{"formula": "diamond cubic Si", "sg": "Fd-3m", "case": "Tl on Si's site, charge -1", "xc": "HSE", "distance from Tl to Si (the 4 nearest Si) [Å]": 2.51, "stretching force constant between Tl and Si (the 4 nearest Si) [eV/Å²]": 7.4}